First-principles data

TiRhSi in Pnma, no. 62; PBEsol; average DOS within approximately ±0.4 eV of the Fermi level: 0.729 states/eV per atom
Nb2CN in P3m1; HISS; average DOS within approximately ±0.4 eV of the Fermi level: 0.283 states/eV per atom
Ga4PSb3 in R3m, In substituting for Ga (site 1 of 4), 1 in 16; r2SCAN; average DOS within approximately ±0.4 eV of the Fermi level: 0.046 states/eV per atom
Ni8Ge in I4/mmm, no. 139, neutral H interstitial defect, supercell size: 27 atoms; PBEsol; average DOS within approximately ±0.4 eV of the Fermi level: 1.371 states/eV per atom; total spin magnetic moment of the cell: 6.306 Bohr magnetons; highest spin moment of any atom: 0.340 Bohr magnetons
Zr2RhNiCu2In2 in P-4m2, no. 115; BEEF-vdW; average DOS within approximately ±0.4 eV of the Fermi level: 0.587 states/eV per atom
Hf3Cu4Si4 in C2/m, no. 12, neutral H interstitial defect, supercell size: 33 atoms; PBEsol; average DOS within approximately ±0.4 eV of the Fermi level: 0.380 states/eV per atom
Ir5Co9 in P3m1, Au substituting for Ir (site 3 of 5), 20% Au; HSE12s (remark: doubtful: the cell isn't fully relaxed); average DOS within approximately ±0.4 eV of the Fermi level: 0.306 states/eV per atom; spin polarisation of the electronic states near the Fermi level: -8.21 %; total spin magnetic moment of the cell: 22.73 Bohr magnetons; highest spin moment of any atom: 2.607 Bohr magnetons
Sc2FePt in Fm-3m, no. 225; r2SCAN (remark: doubtful: a missing or small moment may come from starting with too little spin, or none); average DOS within approximately ±0.4 eV of the Fermi level: 0.407 states/eV per atom
W3ReS4Se4 in Pmm2, neutral S-on-Se antisite (site 2 of 2), 24-atom cell; HSE06; average DOS within approximately ±0.4 eV of the Fermi level: 0.105 states/eV per atom; spin polarisation of the electronic states near the Fermi level: 21.02 %; total spin magnetic moment of the cell: 1.148 Bohr magnetons; highest spin moment of any atom: 0.456 Bohr magnetons
Pd8Ga2Ge in Immm, neutral Ga-on-Pd antisite (next to 2 Ga, 2 Ge and 8 Pd), 33-atom cell; r2SCAN; average DOS within approximately ±0.4 eV of the Fermi level: 0.332 states/eV per atom
TaMoS4 in R3m, no. 160; HSE06+D3(BJ); average DOS within approximately ±0.4 eV of the Fermi level: 0.278 states/eV per atom
La4Pd3Ag in Pmm2, no. 25, Co atom occupying a Pd lattice site (site 1 of 3), on 1 of 12 sublattice sites; N12; average DOS within approximately ±0.4 eV of the Fermi level: 0.989 states/eV per atom